Q: What does r²SCAN on HSE06 geometries give for the H_{i}–F_{i} pair in IGZO (InGaZnO4) (P2/m) (Ga and Zn ordered in rows, charge +1, spin 1/2, about C1 symmetry, nucleus: In with 6 O at 2.15 to 2.26 Å, 3.16 Å from the atom with the most spin) (remark: a lower, rearranged state exists)?
A: The indium-115 quadrupole coupling constant eQV_zz/h is 197 MHz and the atomic spin population (Voronoi partitioning) is -0.002 electrons.

Task: estimate the r²SCAN on HSE06 geometries result for a vacancy of In in bixbyite In2O3 (Ia-3) (charge +2, spin 3/2, on the In site with 6 O at a mean 2.19 Å, about C2 symmetry, nucleus: In with 6 O at 2.13 to 2.20 Å, 2.17 Å from the atom with the most spin, mean of 2 alike) (remark: a lower, rearranged state exists; the state is in doubt; the ground state is unsure).
Answer: indium-115 quadrupole coupling constant eQV_zz/h -113 MHz and atomic spin population (Voronoi partitioning) -0.004 electrons